Crystal, Symmetry, Theory, Result
ordered Hf0.5Zr0.5C, P4/mmm, PET-OMAD-S (machine-learned potential), shear modulus (Hill average) 147.3 GPa; Young's modulus (Hill average) 362.7 GPa; highest zone-centre vibration of the computed cell 547.7 cm⁻¹; energy of mixing from ZrC and HfC in the Fm-3m structure 4.357 meV/atom; Poisson's ratio (Hill average) 0.231; longitudinal speed of sound in a polycrystal 6.565 km/s
Ti2RuAl5, P4/mmm, MACE-MPA-0 (machine-learned potential), shear modulus (Hill average) 53.57 GPa; Young's modulus (Hill average) 141.7 GPa; elastic constant C11 174.2 GPa; elastic constant C12 130.0 GPa; elastic constant C13 100.6 GPa; elastic constant C33 190.4 GPa
A15 V3Sb, -, PET-OMAD-S (machine-learned potential), shear modulus (Hill average) 84.64 GPa; Young's modulus (Hill average) 219.1 GPa; elastic constant C11 317.2 GPa; elastic constant C12 107.3 GPa; elastic constant C44 73.28 GPa; Poisson's ratio (Hill average) 0.294
GaInAs2, P-4m2, PBEsol, shear modulus (Hill average) 31.62 GPa; Young's modulus (Hill average) 80.84 GPa; elastic constant C11 107.5 GPa; elastic constant C12 27.66 GPa; elastic constant C13 46.42 GPa; elastic constant C33 91.32 GPa
Zr3TiO8, C222, PBEsol, shear modulus (Hill average) 40.98 GPa; Young's modulus (Hill average) 114.5 GPa; highest zone-centre vibration of the computed cell 809.6 cm⁻¹; energy of mixing from TiO2 and ZrO2 in the I41/amd structure 19.48 meV/atom; Poisson's ratio (Hill average) 0.397; longitudinal speed of sound in a polycrystal 7.216 km/s
Al3PAs2, P3m1, PET-OMat-S+D3(BJ) (machine-learned potential), shear modulus (Hill average) 41.24 GPa; Young's modulus (Hill average) 105.1 GPa; elastic constant C11 140.7 GPa; elastic constant C12 50.23 GPa; elastic constant C13 41.29 GPa; elastic constant C33 151.7 GPa
LiPd2Sn, Fm-3m, PET-OMAD-S (machine-learned potential), shear modulus (Hill average) 17.28 GPa; Young's modulus (Hill average) 49.37 GPa; elastic constant C11 116.2 GPa; elastic constant C12 115.9 GPa; elastic constant C44 56.78 GPa; Poisson's ratio (Hill average) 0.429
NaTl-type LiCd, -, PET-OMAD-S (machine-learned potential), shear modulus (Hill average) 17.38 GPa; Young's modulus (Hill average) 45.77 GPa; elastic constant C11 48.99 GPa; elastic constant C12 38.01 GPa; elastic constant C44 35.67 GPa; Poisson's ratio (Hill average) 0.317